First-principles data

Formula  Symmetry  Case  experiment  Functional  Result
beta-zinc diphosphide  -  Pd_{P} center (site 1 of 4), 1 in 32  -  PET-OMat-S (machine-learned potential)  substitutional energy 1.43 eV
ruthenium dioxide (RuO2)  P4_2/mnm  -  -  hybrid DFT (HSE06)  N(E) within ~0.4 eV of EF 0.235 states/eV per atom
ordered Cd0.5Hg0.5Te(110)  I-42d  6.9 Å film  -  r2SCAN+D3(BJ)-ATM  ionization energy 5.25 eV
C15 TaCo2  Fd-3m  -  -  DFT (r2SCAN)  N(E) within ~0.4 eV of EF 1.001 states/eV per atom; degree of spin polarisation around EF 5.95 %; maximum atom-resolved spin moment 1.501 μ_B
yttrium tantalate (YTaO4)  I4_1md  (110)-oriented surface, 12.2 Å film  bulk YTaO4 (phase not stated): optical gap 5.0 eV (luminescence excitation spectrum)  rMS-RPBEl  calculated band-gap energy 3.85 eV
MoNiCu2  P4mm  (110) surface, 9.1 Å film  -  DFT (LDA)  workfunction 4.74 eV
In2B5N7  Cm  Cd substituting for In (site 2 of 2), 16.7% Cd  -  DFT (LDA)  calculated energy gap between occupied and unoccupied states 0.000 eV
Fe3Co5  P4mm  -  -  DFT (PBEsol)  N(E) within ~0.4 eV of EF 0.995 states/eV per atom; degree of spin polarisation around EF -61.78 %; maximum atom-resolved spin moment 2.710 μ_B
manganese selenide Mn2Se3  R-3  -  -  mBEEF  N(E) within ~0.4 eV of EF 0.460 states/eV per atom; degree of spin polarisation around EF 31.55 %; maximum atom-resolved spin moment 3.752 μ_B
KGeTe3  P-1  Rb substituting for K, 1 in 6  -  DFT (PBEsol)  substitutional energy -0.06 eV
ThOI2  R3m  sheet, 1 layer  -  rVV10  heat of formation -2.52 eV atom⁻¹
BaPd5Ga2 intermetallic  Immm  (100)-oriented surface, 9.9 Å film  -  DFT (r2SCAN)  workfunction 3.49 eV